DFT results

Crystal, Space group, System, Method, Volume [Å³ per atom]
Zn5S3SeTe, R3m, -, r2SCANh, 22
CdHg3ZnS5, R3m, at 2 GPa, PET-OMat-S (machine-learned potential), 25
Ti2HfVGe2, P-4m2, -, LDA, 16
CaMgZn2Cd, I-4m2, -, HSE03, 23